DFT results

When ordered Sn₀.₃₇₅Ge₀.₂₅Si₀.₃₇₅ in P3m1 is calculated with PET-OMat-S (machine-learned potential), the bulk modulus B is 51 GPa.